DFT results

compound, case, functional, remark, quadrupole coupling C_Q of ⁷¹Ga [MHz], field-gradient asymmetry η
am-InGaZnO4, "Ga atom (bonded to 4 O at 1.81 to 1.93 Å), sample 3, generated by quenching, no defect introduced", r²SCAN, such values missed their lab check; a learned potential made the glass, 30.0, 0.57